Calculated properties

Within MEAM (force field), Pd7 V1 in I4/mmm (+2% uniaxial strain along [110], other dimensions held) is found to have a lowest q = 0 optical phonon frequency ν_opt (minus sign if imaginary) of 94.44 cm-1.
Al2 Fe3 Ga1 in P4/mmm (-3.6% biaxial strain in the (001) plane, other dimensions held) was studied in PBEsol, where its lowest q = 0 optical phonon frequency ν_opt (minus sign if imaginary) equals 176.8 cm-1.
Within PBEsol, Ag1 C2 K1 in P4/mmm (-2.25% biaxial strain in the (110) plane) is found to have a lowest q = 0 optical phonon frequency ν_opt (minus sign if imaginary) of 63.80 cm-1.
Within PET-OMat-S+D3(BJ) (machine-learned potential), MgCd3Sn2O8 in R-3m is found to have a lowest q = 0 optical phonon frequency ν_opt (minus sign if imaginary) of 67.72 cm-1, a direction-averaged lattice contribution to the thermal conductivity at 300 K of 7.880 W m⁻¹ K⁻¹, a κL perpendicular to c at 300 K of 7.162 W m⁻¹ K⁻¹, a κL,c(300 K) of 9.317 W m⁻¹ K⁻¹ and an average lattice thermal conductivity of the isotopically pure crystal at 300 K of 8.078 W m⁻¹ K⁻¹.
Within HSE06, Ta2Al3Sn in Fmmm is found to have a lowest q = 0 optical phonon frequency ν_opt (minus sign if imaginary) of 40.58 cm-1.
NbTi5C6 in P-3m1 (+1.5% uniaxial strain along [0001]) was studied in PET-MAD-S 1.6 (machine-learned potential), where its lowest q = 0 optical phonon frequency ν_opt (minus sign if imaginary) equals 104.6 cm-1.
WNi3In2 in P4/mmm was studied in HSEsol, where its lowest q = 0 optical phonon frequency ν_opt (minus sign if imaginary) equals 88.16 cm-1.
Within r²SCAN, Ta2 Ti1 W2 in C2/m is found to have a lowest q = 0 optical phonon frequency ν_opt (minus sign if imaginary) of 98.13 cm-1.